Ba4YSbO8 (Cmmm), (010) surface, ending in O over Ba2O, from the bulk band edges by r²SCAN => EA 0.22 eV
gamma-Ba₄Ta₂O₉ (P6₃/m), F atom occupying an O lattice site, Wyckoff site 6h, x = 0.47, y = 0.05, z = 0.25 by r²SCAN with HSE06 band edges => (1+/0) thermodynamic transition level above the valence band edge 4.43 eV, donor ionization energy (1+/0) 1.16 eV
garnet Y₃Al₅O₁₂, Tiᵢ migration, q=+2, unpaired electrons: 2 by HSE06 => 3D migration barrier 0.84 eV
CsCl-type BaSe (111), terminated by a half-occupied layer of Se over Ba, from the bulk band edges by HSE06 => EA 2.65 eV; vs experimental value: BaSe (cubic, Fm-3m): electron affinity 0.95 eV (298 K)